{"formula": "hafnium(IV) oxide", "sg": "No. 29", "case": "In substitutional on Hf, charge +1, spin 1, about C1 symmetry, nucleus: O with 2 Hf at 2.03 to 2.14 Å, 1 O at 2.34 Å and 1 In at 2.44 Å, 2.97 Å from the atom with the most spin", "xc": "HSE06 hybrid DFT", "remark": "a lower, rearranged state exists; the electron may be partly the host's own", "PAW-sphere p spin population of the atom [electrons]": 0.447}